Computed values

crystal	symmetry	system	observed	method	remark	EA [eV]
CsCl-type CsI	Pm-3m	(110) surface, 19.1 Å film	CsI (Pm-3m): electron affinity = 0.1 eV	PBE0@PBE	-	0.8
ilmenite-type calcium metastannate	-	(0001) surface, 20.3 Å thick	-	PBEsol	-	1.3
WMoS4	Pm	sheet, 2 layers	-	PBE+D3(BJ)	doubtful	4.2
Sb4Se3Te3	P2/m	sheet, 2 layers	-	HSE03	-	4.7
γ-copper monobromide	F-43m	(110) surface, 8.1 Å thick	-	HSE06	-	3.3
hafnium platinum selenide HfPtSe4	-	2D sheet	-	HSE06	-	4.3
GeSb2SeTe3	R3m	2D sheet, 1-layer-thick film	-	rev-vdW-DF2	doubtful	4.3
rutile titanium(IV) oxide	-	(101) surface, 9.9 Å thick	TiO2 (rutile, P42/mnm): electron affinity = 3.9 eV (approximate)	PBEsol	-	4.6
ordered W0.5Mo0.5O3	Amm2	2D sheet, 1-layer-thick film	-	rev-vdW-DF2	doubtful	8.2
α-gallium sesquioxide	-	(0001) surface, 9.0 Å thick	Ga2O3 (C2/m): electron affinity = 4 eV	r2SCAN+rVV10	-	3.6
TaVO5	P21/m	(010) surface, 9.4 Å film	-	HSE06	-	4.9
lithium tin nitride Li2SnN2	P-3m1	(10-11) surface, 10.1 Å thick	-	PBE0@PBE	-	2.2
H4NBr phase IV	-	(110) surface, 8.4 Å thick	-	r2SCAN	-	1.4
Al3PAsSb	Cm	(010) surface, 4.1 Å thick	-	HSE06@PBE	-	3.4
zincblende zinc telluride	-	(110) surface, 6.4 Å thick	ZnTe (cubic, F-43m): electron affinity = 3.53 eV (298 K)	PBE	-	3.5
magnesium zinc oxide Mg2ZnO3	Immm	(001) surface, 9.1 Å thick	-	PBE	-	3.0